DFT (PBEsol) run on Hf2GeTiO8 (Pm), on the lattice of Hf2ZrTiO8 finished: average nearest-neighbour interatomic distance = 1.945 Å, ⟨d⟩ from the Ge site to its 7 NNs = 2.085 Å